Calculated properties

Calculations on the lanthanum-tantalum pair (La$_{Zr}$–Ta$_{Hf}$) in HfO$_{4}$Zr (space group Pc) (polar orthorhombic phase, Hf and Zr in alternate (001) planes, charge -1, spin 1/2, about C1 symmetry, nucleus: La with 8 O at 2.25 to 2.93 Å, part of the defect, 3.74 Å from the atom with the most spin) with DFT-HSE06 yield a net spin on the atom (in its Voronoi cell) of 0.001 electrons.